Computed values

Q: What does r2SCAN+rVV10 give for Hf[N(CH3)2]4 on pristine Ni(100) (adsorbed as the whole molecule, 1.04 per square nanometre)?
A: The shortest Hf(adsorbate)-Ni(surface) bond length is 2.56 angstrom, the shortest N(adsorbate)-Ni(surface) bond length is 2.01 angstrom, the largest change in Hf-N bond length on adsorption is 0.189 angstrom, the largest change in C-H bond length on adsorption is 0.033 angstrom and the largest change in C-N bond length on adsorption is 0.024 angstrom.